compound; symmetry; functional; result
Fe3B7O13Cl; R3c; r2SCAN+U; "Fe root mean square displacement (1D RMSD) at 0 K 0.043 angstrom; B root mean square displacement (1D RMSD) at 0 K 0.049 angstrom; O root mean square displacement (1D RMSD) at 0 K 0.049 angstrom; Cl root mean square displacement (1D RMSD) at 0 K 0.056 angstrom"
Pr3Si2O8Cl; C2/c, no. 15; r2SCAN meta-GGA; "Pr root mean square displacement (1D RMSD) at 0 K 0.033 angstrom; Si root mean square displacement (1D RMSD) at 0 K 0.040 angstrom; O root mean square displacement (1D RMSD) at 0 K 0.057 angstrom; Cl root mean square displacement (1D RMSD) at 0 K 0.068 angstrom"
K6CoS4; P6_3mc, no. 186; r2SCAN+rVV10; "K root mean square displacement (1D RMSD) at 0 K 0.064 angstrom; Co root mean square displacement (1D RMSD) at 0 K 0.048 angstrom; S root mean square displacement (1D RMSD) at 0 K 0.059 angstrom"
Ni3RhAl4; P4/mmm, no. 123; r2SCAN meta-GGA; "Ni root mean square displacement (1D RMSD) at 0 K 0.044 angstrom; Rh root mean square displacement (1D RMSD) at 0 K 0.032 angstrom; Al root mean square displacement (1D RMSD) at 0 K 0.047 angstrom"
KCrV2O7; P2/c, no. 13; r2SCAN+U; "K root mean square displacement (1D RMSD) at 0 K 0.065 angstrom; Cr root mean square displacement (1D RMSD) at 0 K 0.037 angstrom; V root mean square displacement (1D RMSD) at 0 K 0.038 angstrom; O root mean square displacement (1D RMSD) at 0 K 0.057 angstrom"
Sr2YPtO6; P2_1/c, no. 14; r2SCAN meta-GGA; "Sr root mean square displacement (1D RMSD) at 0 K 0.043 angstrom; Y root mean square displacement (1D RMSD) at 0 K 0.034 angstrom; Pt root mean square displacement (1D RMSD) at 0 K 0.025 angstrom; O root mean square displacement (1D RMSD) at 0 K 0.060 angstrom"
RbLuS2; R-3m; r2SCAN+rVV10; "Rb root mean square displacement (1D RMSD) at 0 K 0.049 angstrom; Lu root mean square displacement (1D RMSD) at 0 K 0.034 angstrom; S root mean square displacement (1D RMSD) at 0 K 0.050 angstrom"
ZrW2O8 (zirconium tungstate); C2/m, no. 12; r2SCAN+rVV10; "Zr root mean square displacement (1D RMSD) at 0 K 0.036 angstrom; W root mean square displacement (1D RMSD) at 0 K 0.031 angstrom; O root mean square displacement (1D RMSD) at 0 K 0.062 angstrom"
YSiTe3; P-31m; r2SCAN+rVV10; "Y root mean square displacement (1D RMSD) at 0 K 0.044 angstrom; Si root mean square displacement (1D RMSD) at 0 K 0.051 angstrom; Te root mean square displacement (1D RMSD) at 0 K 0.042 angstrom"
Ba3InS4Cl; I4/mcm; r2SCAN+rVV10; "Ba root mean square displacement (1D RMSD) at 0 K 0.042 angstrom; In root mean square displacement (1D RMSD) at 0 K 0.039 angstrom; S root mean square displacement (1D RMSD) at 0 K 0.059 angstrom; Cl root mean square displacement (1D RMSD) at 0 K 0.066 angstrom"
Ba2TeF2; I4/mmm, no. 139; r2SCAN+rVV10; "Ba root mean square displacement (1D RMSD) at 0 K 0.039 angstrom; Te root mean square displacement (1D RMSD) at 0 K 0.042 angstrom; F root mean square displacement (1D RMSD) at 0 K 0.066 angstrom"
BaSbO2Cl; Cmcm; r2SCAN meta-GGA; "Ba root mean square displacement (1D RMSD) at 0 K 0.038 angstrom; Sb root mean square displacement (1D RMSD) at 0 K 0.036 angstrom; O root mean square displacement (1D RMSD) at 0 K 0.060 angstrom; Cl root mean square displacement (1D RMSD) at 0 K 0.063 angstrom"
ZnSe2O5; Pbcn; r2SCAN meta-GGA; "Zn root mean square displacement (1D RMSD) at 0 K 0.045 angstrom; Se root mean square displacement (1D RMSD) at 0 K 0.039 angstrom; O root mean square displacement (1D RMSD) at 0 K 0.064 angstrom"
Mg2Sc3CrS8; R-3m, no. 166; r2SCAN meta-GGA; "Mg root mean square displacement (1D RMSD) at 0 K 0.058 angstrom; Sc root mean square displacement (1D RMSD) at 0 K 0.048 angstrom; Cr root mean square displacement (1D RMSD) at 0 K 0.044 angstrom; S root mean square displacement (1D RMSD) at 0 K 0.051 angstrom"
Nd3NiAlS7; P6_3, no. 173; r2SCAN meta-GGA; "Nd root mean square displacement (1D RMSD) at 0 K 0.037 angstrom; Ni root mean square displacement (1D RMSD) at 0 K 0.047 angstrom; Al root mean square displacement (1D RMSD) at 0 K 0.051 angstrom; S root mean square displacement (1D RMSD) at 0 K 0.051 angstrom"
verbeekite (palladium diselenide); -; r2SCAN meta-GGA; "Pd root mean square displacement (1D RMSD) at 0 K 0.038 angstrom; Se root mean square displacement (1D RMSD) at 0 K 0.041 angstrom"
BaSc3(BO3)4; R32, no. 155; r2SCAN meta-GGA; "Ba root mean square displacement (1D RMSD) at 0 K 0.038 angstrom; Sc root mean square displacement (1D RMSD) at 0 K 0.044 angstrom; B root mean square displacement (1D RMSD) at 0 K 0.053 angstrom; O root mean square displacement (1D RMSD) at 0 K 0.060 angstrom"
Sr3Pd2O6; C2/c, no. 15; r2SCAN meta-GGA; "Sr root mean square displacement (1D RMSD) at 0 K 0.039 angstrom; Pd root mean square displacement (1D RMSD) at 0 K 0.031 angstrom; O root mean square displacement (1D RMSD) at 0 K 0.056 angstrom"
CaPtF6 (calcium hexafluoroplatinate); R-3, no. 148; r2SCAN meta-GGA; "Ca root mean square displacement (1D RMSD) at 0 K 0.052 angstrom; Pt root mean square displacement (1D RMSD) at 0 K 0.034 angstrom; F root mean square displacement (1D RMSD) at 0 K 0.070 angstrom"
Mo2O3 (molybdenum(III) oxide); R-3c, no. 167; r2SCAN+U; "Mo root mean square displacement (1D RMSD) at 0 K 0.032 angstrom; O root mean square displacement (1D RMSD) at 0 K 0.052 angstrom"
Na3DyCl6; P2_1/c, no. 14; r2SCAN+rVV10; "Na root mean square displacement (1D RMSD) at 0 K 0.081 angstrom; Dy root mean square displacement (1D RMSD) at 0 K 0.040 angstrom; Cl root mean square displacement (1D RMSD) at 0 K 0.067 angstrom"
SrB6 (strontium hexaboride); Pm-3m, no. 221; r2SCAN meta-GGA; "Sr root mean square displacement (1D RMSD) at 0 K 0.040 angstrom; B root mean square displacement (1D RMSD) at 0 K 0.053 angstrom"
Cu2MnAlSe4; I-4, no. 82; r2SCAN meta-GGA; "Cu root mean square displacement (1D RMSD) at 0 K 0.052 angstrom; Mn root mean square displacement (1D RMSD) at 0 K 0.050 angstrom; Al root mean square displacement (1D RMSD) at 0 K 0.054 angstrom; Se root mean square displacement (1D RMSD) at 0 K 0.044 angstrom"
KCd(CO3)F; P-6c2, no. 188; r2SCAN meta-GGA; "K root mean square displacement (1D RMSD) at 0 K 0.064 angstrom; Cd root mean square displacement (1D RMSD) at 0 K 0.042 angstrom; C root mean square displacement (1D RMSD) at 0 K 0.055 angstrom; O root mean square displacement (1D RMSD) at 0 K 0.068 angstrom; F root mean square displacement (1D RMSD) at 0 K 0.087 angstrom"
HgAl2Te4; I-4; r2SCAN+rVV10; "Hg root mean square displacement (1D RMSD) at 0 K 0.044 angstrom; Al root mean square displacement (1D RMSD) at 0 K 0.055 angstrom; Te root mean square displacement (1D RMSD) at 0 K 0.042 angstrom"
Ag2InAlSe4; I-4; r2SCAN+rVV10; "Ag root mean square displacement (1D RMSD) at 0 K 0.057 angstrom; In root mean square displacement (1D RMSD) at 0 K 0.044 angstrom; Al root mean square displacement (1D RMSD) at 0 K 0.054 angstrom; Se root mean square displacement (1D RMSD) at 0 K 0.047 angstrom"
olivine-type Mg2SiSe4; -; r2SCAN meta-GGA; "Mg root mean square displacement (1D RMSD) at 0 K 0.063 angstrom; Si root mean square displacement (1D RMSD) at 0 K 0.048 angstrom; Se root mean square displacement (1D RMSD) at 0 K 0.044 angstrom"
Sr2InAlO5; Cmc2_1, no. 36; r2SCAN meta-GGA; "Sr root mean square displacement (1D RMSD) at 0 K 0.040 angstrom; In root mean square displacement (1D RMSD) at 0 K 0.034 angstrom; Al root mean square displacement (1D RMSD) at 0 K 0.045 angstrom; O root mean square displacement (1D RMSD) at 0 K 0.056 angstrom"
ordered In1.5Al0.5O3; R-3, no. 148; r2SCAN meta-GGA; "In root mean square displacement (1D RMSD) at 0 K 0.032 angstrom; Al root mean square displacement (1D RMSD) at 0 K 0.043 angstrom; O root mean square displacement (1D RMSD) at 0 K 0.052 angstrom"
TiMoC2; R3m, no. 160; r2SCAN meta-GGA; "Ti root mean square displacement (1D RMSD) at 0 K 0.035 angstrom; Mo root mean square displacement (1D RMSD) at 0 K 0.027 angstrom; C root mean square displacement (1D RMSD) at 0 K 0.049 angstrom"
cotunnite-type calcium fluoride; -; r2SCAN meta-GGA; "Ca root mean square displacement (1D RMSD) at 0 K 0.048 angstrom; F root mean square displacement (1D RMSD) at 0 K 0.063 angstrom"
Cr2F7; Imma; r2SCAN+U; "Cr root mean square displacement (1D RMSD) at 0 K 0.041 angstrom; F root mean square displacement (1D RMSD) at 0 K 0.066 angstrom"